clean Mo(110) versus NH$_2$-terminated AlN(0001) with one quarter of the top Al atoms carrying NH$_3$ instead, initial uptake of MoCl5 after the inhibitor aniline (100 Pa; a layer with a one-molecule gap in each cell wherever it stays), precursor at 10 Pa
functional: transition-state theory on optB88-vdW//r2SCAN+rVV10 (no better than guessing on published processes)
remark: r2SCAN+rVV10 missed its lab check on sticking probabilities; first steps on ideal surfaces, not a film's selectivity; this approach missed its lab check on selectivity; uptake on AlN may be too low; uptake on Mo(110) may be too high
log10 of the uptake rate on Mo(110) over that on AlN (250 °C): 2.9
log10 of the uptake rate on Mo(110) over that on AlN (400 °C): 3.4
log10 of the uptake rate on Mo(110) over that on AlN (550 °C): 3.6